Calculations on the product complex of the gas-phase silylation ScCp3 + SiH4 → Sc(SiH3)Cp2 + CpH (singlet) with PBE0-D3(BJ)//ωB97X-D3(BJ) (remark: not checked against measurements) yield a ΔH_298 with respect to the isolated reactants of 37.3 kJ/mol. With rev-vdW-DF2//r2SCAN+rVV10, we obtain for the reaction O-AlMe(OiPr)* + NH3 → O-Al(NH2)(OiPr)* + CH4 (co-reactant's ligand exchange; following O-H* + AlMe2(OiPr) → O-AlMe(OiPr)* + CH4; the grafted Al is bonded to one O and one OH of the surface) on α-cristobalite SiO2(101) surface with a single-silanol density of 4.9 nm⁻² (A = 1.63 nm² per surface cell) (remark: not checked against measurements) an adsorption energy before reaction (negative if bound) of -0.80 eV, an overall reaction energy, from separated reactants to separated products of -0.67 eV, an energy of reaction from isolated reactants to isolated products, at the best site identified of -0.87 eV, a reaction energy excluding product desorption (separated reactants to adsorbed products) of -0.81 eV and a product desorption energy of 0.14 eV. With rev-vdW-DF2//r2SCAN+rVV10, we obtain for the reaction BH3(g) → BH2* + H* (dissociative adsorption) at the two atoms of one dimer (bare Si and bare Si) on clean silicon (001) 2×1 surface under an equibiaxial in-plane strain of −1.5% (A = 2.29 nm² per surface cell) (remark: not checked against measurements) an adsorption energy before reaction (negative if bound) of -1.92 eV and an E(product) − E(separated reactants) of -1.89 eV. With a mean-field microkinetic model on rev-vdW-DF2 (worse than guessing on published processes), we obtain for thermal atomic layer deposition of IrAl from IrF6 followed by AlH(CH3)2 on the mixed Al/Ir-terminated IrAl(110) surface (doses: 10 Pa for 2 s then 100 Pa for 10 s, with 5 s purges) (remark: this model missed its lab check; some by-products' volatility is assumed; saturation is unsure, as dense layers rebuild the surface; no growth of IrAl, with solid AlF3 favoured; that may be false, as this functional puts deposition too far uphill; the co-reactant alone keeps depositing its own metal) a net number of Al atoms deposited per unit area per cycle at 300 °C of 0.00 atoms/nm² and a net number of Ir atoms deposited per unit area per cycle at 300 °C of 0.00 atoms/nm². With PBE0-D3(BJ)//ωB97X-D3(BJ), we obtain for the gas-phase dissociative electron attachment e⁻ + SiEt → Si + C2H5⁻ (remark: not checked against measurements) a thermodynamic threshold (T = 0 K) of 3.16 eV. With HSE06 on r2SCAN geometries, we obtain for a Zn atom (bonded to 4 O at 1.93 to 2.00 Å) in a-In–Ga–Zn–O with cation ratio In:Ga:Zn = 3:1:2 (defect-free, melt-quenched sample 5) (remark: such values missed their lab check; a learned potential made the glass) a ⁶⁷Zn C_Q of 16.0 MHz. Calculations on InMe2Cl adsorbed on hydroxylated α-Al2O3(0001), with 15.3 bridging OH per nm² (coverage 0.73 per nm², intact) with r2SCAN+rVV10 yield an adsorbate net charge from Bader analysis of -0.04 e and a vacuum level shift ΔE_vac due to adsorption of 0.80 eV. Calculations on cubic TiN (titanium nitride) (Fm-3m) (under uniaxial compression along [110], all other stress components relaxed) with RPBE (remark: past the first instability in r2SCAN) yield a compressive load per unit instantaneous area at 20% axial shortening of 116.0 GPa, a compressive load per unit instantaneous area at 22% axial shortening of 123.0 GPa, a compressive load per unit instantaneous area at 23% axial shortening of 124.5 GPa, a compressive load per unit instantaneous area at 24% axial shortening of 125.9 GPa, a compressive load per unit instantaneous area at 25.2% axial shortening of 129.1 GPa and a compressive load per unit instantaneous area at 26% axial shortening of 128.0 GPa. With optB88-vdW//rev-vdW-DF2, we obtain for the decomposition of CH3CHCH* into CH2CHCH* and H* over Si/Ti-terminated TiSi2(131) in the C54 phase (lattice constants ordered a < b < c) (remark: not checked against measurements) a ΔE of reaction with adsorbates at infinite separation of 0.08 eV. With RPBE ΔSCF on r2SCAN+rVV10 geometries, we obtain for a surface Ru atom (bonded to 9 Ru, and to N and Zr of the adsorbate; 0.2 Å above the adsorbate-free surface's top heavy atom) beside intact adsorbed Zr(NMe2)4 on bare Ru(0001) (coverage 0.99 per nm²) (remark: its lab check passed, but had no case like this) a Ru 3d5/2 core-level binding energy (CLBE, Fermi-level reference, aligned to one measured peak) of 279.78 eV and a Ru 3d5/2 relative binding energy (substrate line set to zero) of -0.22 eV. Calculations on 1T-nickel ditelluride (r2SCAN-optimized geometry) with r2SCAN + Boltzmann transport with a constant mean free path (remark: this method missed its lab check; without dispersion, so weakly bound layers or chains may lie too far apart) yield an apparent carrier concentration from the magnitude of the mean Hall coefficient at 295 K of 2.34 ×10²² cm⁻³ and a Hall mobility per nm of mean free path at 295 K of 1.78 cm²/Vs. Calculations on a Si dangling bond (backed by two Ge and one O) near the interface of HfO2/SiO2 on Si0.75Ge0.25(001) strained to Si (0.4 Å into the Si0.75Ge0.25 from interface 4, the lower (001) face of Si0.75Ge0.25 against SiO2, total charge +1, reaction: Si-H → bare Si + H in a nearby bond) with DFT-r2SCAN (remark: one path at one site in one model; the bonds that change differ from those named; the same calculation in HSE06 missed its lab check) yield an energy of the transition state relative to the neutral passivated site alone and a hole at the valence edge of Si0.75Ge0.25 of 3.01 eV and an energy of the final state relative to the neutral passivated site alone and a hole at the valence edge of Si0.75Ge0.25 of 1.92 eV. With rev-vdW-DF2, we obtain for ZnCl* + H* → Zn* + HCl* on the W(110) surface (remark: this method missed its lab check; no saddle was found on the path) a proposed-path barrier height with the reactants adsorbed far apart as the zero of energy of 2.16 eV. With HSE06 on r2SCAN geometries, we obtain for a Ga atom (bonded to 4 O; 3.74 Å from the defect) at interstitial H (charge +1; as a hydroxyl; nearest metals Ga at 2.4 Å, Ga at 2.5 Å, Ga at 2.7 Å, Ga at 3.1 Å and Ga at 3.3 Å) in amorphous Ga2O3 (remark: such values missed their lab check; a learned potential made the glass; includes a lasting rearrangement of the glass; the sign means little, as η is near 1) a NQCC C_Q for Ga-71 of 21.0 MHz. Calculations on the dissociative attachment process e + IrOF3 → F⁻ + IrOF2 in the gas phase with PBE0-D3(BJ)//ωB97X-D3(BJ) (remark: not checked against measurements) yield a thermodynamic threshold (T = 0 K) of -0.39 eV. Calculations on an isolated pair of neutral V and Pb atoms (lowest electronic state found, classical scattering by the repulsive part of the potential, by centre-of-mass energy) with scalar-relativistic MP2 (remark: not checked against measurements; less sure, as one determinant describes the pair poorly) yield a transport cross section at 100 eV of 4.92 Å², a transport cross section at 300 eV of 3.01 Å², a transport cross section at 1000 eV of 1.64 Å² and a transport cross section at 3000 eV of 0.882 Å². With r2SCAN+rVV10, we obtain for polar orthorhombic (Pca21) HfO2 with Al on 6.25% of the cation sites and compensating vacancies on 1.56% of the O sites (clamped to the polar phase's (111) plane at -2% biaxial strain, in its own lowest orientation, one quasi-random Hf30Al2O63 cell) (remark: not checked against measurements; the best-oriented polar phase is strongly distorted) a smallest of the three pseudocubic lattice parameters of 4.999 Å, an intermediate pseudocubic lattice parameter of 5.020 Å and a largest of the three pseudocubic cell lengths of 5.202 Å. Calculations on an In atom (bonded to 5 O at 2.07 to 2.25 Å) in a-In–Ga–Zn–O with cation ratio In:Ga:Zn = 4:1:1 (defect-free, melt-quenched sample 1) with r2SCAN with semicore states (remark: such values missed their lab check, which had only other elements; a learned potential made the glass) yield a ¹¹⁵In C_Q of -232 MHz. Calculations on monoclinic (P21/c) Hf0.5Zr0.5O2 with Gd on 6.25% of the cation sites and compensating vacancies on 1.56% of the O sites (stress-free, one quasi-random Hf15Zr15Gd2O63 cell) with r2SCAN+rVV10 (remark: not checked against measurements) yield a Hill-averaged bulk modulus of 190 GPa and a shear modulus G (VRH) of 91 GPa. Calculations on an O atom (bonded to 1 Ga and 3 Zn; 3.74 Å from the defect) at interstitial H (charge -1; as a hydroxyl; nearest metals Ga at 2.4 Å, Ga at 2.7 Å, In at 2.7 Å, Ga at 2.8 Å and Ga at 3.1 Å) in a-In–Ga–Zn–O with cation ratio In:Ga:Zn = 2:1:1 with LAK on r2SCAN geometries (remark: such values missed their lab check; a learned potential made the glass; the structure isn't a minimum in HSE06; it may ionize in a larger cell; metals trap two of the electrons, and in HSE06 such forms are almost never as stable as charge +1) yield a ¹⁷O quadrupolar coupling constant C_Q of -2.80 MHz. With DD-r2SCAN, we obtain for Sn_Ga-v_O in monoclinic InGaZnO4 (IGZO) (P2/m) (cation-ordered structure, O site coordinated by 2 Ga + 2 Zn, average distance 1.99 Å, total magnetic moment 0 μB for q = +3 and 1 μB for q = +2, metastable configuration for q = +3) (remark: one charge is never the lowest (negative U); the pair isn't bound at some charges; such barriers missed their lab check, and real ones can be far lower) an activation barrier for capture of an electron at charge +3, Marcus model of 0.23 eV, a height of the crossing point above the initial-state minimum in the configuration coordinate diagram, hole capture at q = +2 of 0.00 eV and a Marcus hole-capture barrier, q = +2 of 0.00 eV. With ωB97M-V//ωB97X-D3(BJ), we obtain for the gas-phase dissociative ionization e⁻ + GaMe3(OMe2) → GaMe3 + Me2O⁺ + 2 e⁻ (remark: not checked against measurements) a thermodynamic threshold (T = 0 K) of 10.27 eV. Calculations on hexagonal MoNiP2 (P6_3/mmc) (r2SCAN-optimized geometry) with r2SCAN + Boltzmann transport with a constant mean free path (remark: this method missed its lab check; the mean Hall coefficient's sign depends on the scattering that is assumed; the bands' parts of the mean Hall coefficient nearly cancel, so unequal scattering could change even its sign) yield a weak-field ordinary Hall coefficient at 295 K with the magnetic field along the a axis of 2.23 ×10⁻¹⁰ m³/C, a low-field ordinary Hall coefficient RH at 295 K for B ∥ c of -9.69 ×10⁻¹⁰ m³/C and an ordinary ⟨RH⟩ (295 K, B → 0, orientation average) of -1.74 ×10⁻¹⁰ m³/C. With DD-PBE0 on HSE06 geometries, we obtain for C_O in rocksalt magnesium oxide (charge -1, spin 1/2, about D3d symmetry, nucleus: Mg with 5 O at 2.10 to 2.17 Å and 1 C at 2.11 Å, 2.11 Å from the atom with the most spin, mean of 6 alike) a ²⁵Mg quadrupolar coupling constant CQ of -11.2 MHz and a ∫(ρ↑ − ρ↓) dV over the atom's Voronoi cell of 0.029 electrons.